At the r2SCAN level, Rh₅TiZr₄ [P4/mmm] shows a states at the Fermi level of 1.11 per eV per atom.